niobium dioxide (NbO2) [C2/m], (100) surface, 6.2-Å-thick slab | DFT (PBE) | avg. NN distance rNN 1.919 Å | film thickness t from the outermost nuclear positions 5.885 Å | smallest interatomic separation 1.800 Å
rhombohedral molybdenum disulfide, 2D sheet, 2 ML | r2SCAN+D3(BJ) (remark: doubtful) | E_vac − E_CBM 4.3 eV; vs measured: MoS2 (P63/mmc): electron affinity = 4 eV